- Ba2V1.5As0.5O7 (P-1), random substitutional alloy: DFT-HSE06 theoretical band gap 5.18 eV
- In0.933B0.067As (F-43m), random substitutional alloy: DFT-HSE06 theoretical band gap 0.48 eV
- BaCaNi3 (P3m1): r2SCAN+rVV10 theoretical band gap 0.00 eV
- KZnSb (P6_3/mmc): r2SCAN+rVV10 theoretical band gap 1.08 eV
- ZnTi0.875Ge0.125O3 (R-3), random substitutional alloy: DFT-HSE06 theoretical band gap 4.78 eV
- YV0.25Cr0.75O3 (Pnma), random alloy: DFT-HSE06 theoretical band gap 3.04 eV
- Ni0.938Zn0.062O (Fm-3m), random substitutional alloy: DFT-HSE06 theoretical band gap 4.24 eV
- 6H-perovskite Ba3NiIr2O9: DFT-r2SCAN theoretical band gap 0.00 eV